First-principles data

DFT (LDA) gives hexagonal ZrWS₄ in P6̄m2, no. 187 a volume per atom of 18.9 Å³ per atom.
DFT (LDA) predicts that hexagonal WMoSe₂Te₂ in P6̄m2, no. 187 has a volume per atom of 21.7 Å³ per atom.